GaNiFeV [I-4m2] / r2SCAN meta-GGA (remark: metallic, and in good metals electrons carry most of the heat) / K/G: 2.28 / longitudinal elastic wave velocity (vl): 6.03 km s⁻¹ / transverse speed of sound: 3.17 km s⁻¹ / mean sound speed: 3.54 km s⁻¹ / Debye temperature: 461 K / κph,min: 1.3 W/m-K
BiNiO3 [P-1] / r2SCAN+U / K/G: 1.90 / longitudinal elastic wave velocity (vl): 4.92 km s⁻¹ / transverse speed of sound: 2.74 km s⁻¹ / mean sound speed: 3.05 km s⁻¹ / Debye temperature: 399 K / κph,min: 1.1 W/m-K
Ba2SiSe5 [Cm] / r2SCAN+rVV10 / K/G: 2.95 / longitudinal elastic wave velocity (vl): 3.13 km s⁻¹ / transverse speed of sound: 1.51 km s⁻¹ / mean sound speed: 1.70 km s⁻¹ / Debye temperature: 162 K / κph,min: 0.35 W/m-K
Ru2Ho2O7 [Fd-3m] / r2SCAN meta-GGA / K/G: 2.17 / longitudinal elastic wave velocity (vl): 6.47 km s⁻¹ / transverse speed of sound: 3.46 km s⁻¹ / mean sound speed: 3.86 km s⁻¹ / Debye temperature: 506 K / κph,min: 1.4 W/m-K
Ba3AsP [P21/c] / r2SCAN+rVV10 / K/G: 2.23 / longitudinal elastic wave velocity (vl): 3.23 km s⁻¹ / transverse speed of sound: 1.71 km s⁻¹ / mean sound speed: 1.91 km s⁻¹ / Debye temperature: 171 K / κph,min: 0.33 W/m-K
Li4BH10N3 [I213] / r2SCAN meta-GGA / K/G: 1.93 / longitudinal elastic wave velocity (vl): 6.19 km s⁻¹ / transverse speed of sound: 3.43 km s⁻¹ / mean sound speed: 3.82 km s⁻¹ / Debye temperature: 569 K / κph,min: 1.8 W/m-K
ScZrSi [P-62m] / r2SCAN meta-GGA (remark: metallic, and in good metals electrons carry most of the heat) / K/G: 1.63 / longitudinal elastic wave velocity (vl): 6.57 km s⁻¹ / transverse speed of sound: 3.81 km s⁻¹ / mean sound speed: 4.23 km s⁻¹ / Debye temperature: 467 K / κph,min: 1.1 W/m-K
BaAsF [Cmcm] / r2SCAN+rVV10 (remark: metallic, and in good metals electrons carry most of the heat) / K/G: 1.86 / longitudinal elastic wave velocity (vl): 3.96 km s⁻¹ / transverse speed of sound: 2.22 km s⁻¹ / mean sound speed: 2.47 km s⁻¹ / Debye temperature: 256 K / κph,min: 0.57 W/m-K
ordered Hg0.5Zn0.5SnSb2 [I-4] / r2SCAN+rVV10 / K/G: 2.05 / longitudinal elastic wave velocity (vl): 3.54 km s⁻¹ / transverse speed of sound: 1.92 km s⁻¹ / mean sound speed: 2.15 km s⁻¹ / Debye temperature: 200 K / κph,min: 0.40 W/m-K
TlCl [Cmcm] / r2SCAN+rVV10 / K/G: 2.95 / longitudinal elastic wave velocity (vl): 2.29 km s⁻¹ / transverse speed of sound: 1.11 km s⁻¹ / mean sound speed: 1.24 km s⁻¹ / Debye temperature: 120 K / κph,min: 0.26 W/m-K; vs experiment: TlCl (CsCl type, Pm-3m): longitudinal speed of sound 2.276 km/s (300 K, Hill average from single-crystal constants, ultrasonic pulse), transverse speed of sound 1.159 km/s (298 K, Hill average from single-crystal constants, ultrasonic pulse); TlCl (Pm-3m): Debye temperature 125 K (from elastic constants)
Mn3OF5 [C2/m] / r2SCAN+U / K/G: 3.05 / longitudinal elastic wave velocity (vl): 6.18 km s⁻¹ / transverse speed of sound: 2.95 km s⁻¹ / mean sound speed: 3.32 km s⁻¹ / Debye temperature: 429 K / κph,min: 1.3 W/m-K
Bi2ScCa [R-3m] / r2SCAN+rVV10 (remark: metallic, and in good metals electrons carry most of the heat) / K/G: 3.12 / longitudinal elastic wave velocity (vl): 3.12 km s⁻¹ / transverse speed of sound: 1.48 km s⁻¹ / mean sound speed: 1.67 km s⁻¹ / Debye temperature: 160 K / κph,min: 0.35 W/m-K